Computed values

Formula; Symmetry; Functional; Remark; Formation energy [eV per atom]
As2 Mg4 Na1 P1; #123; MACE-MPA-0 (machine-learned potential); -; -0.55
Ag1 Co8; #139; r2SCAN meta-GGA; doubtful: it includes the strain energy of another functional's geometry; 0.15